DFT results

Calculations on Ag<sub>3</sub>SbO<sub>4</sub> (space group P4<sub>1</sub>22) with hybrid DFT (HSE06) yield a net magnetization of 0.0 Bohr magnetons per atom. With r²SCAN+D4, we obtain for ScTe<sub>2</sub>S (space group Cmcm) a net magnetization of 0.0 Bohr magnetons per atom. Calculations on CsAg<sub>2</sub>BiS<sub>3</sub> (space group P2<sub>1</sub>/c) with DFT (r2SCAN) yield a net magnetization of 0.0 Bohr magnetons per atom. Calculations on BaPt3In2 (space group P6/mmm) with DFT (r2SCAN) yield a net magnetization of 0.0 Bohr magnetons per atom.